{"formula": "KCr5S8", "sg": "C2/m", "xc": "DFT (r2SCAN)", "rms displacement at 298 K (K, a) [Å]": 0.314, "rms displacement at 298 K (K, b) [Å]": 0.139, "rms displacement at 298 K (K, c) [Å]": 0.210, "rms displacement at 298 K (Cr, a) [Å]": 0.080, "rms displacement at 298 K (Cr, b) [Å]": 0.072, "rms displacement at 298 K (Cr, c) [Å]": 0.079}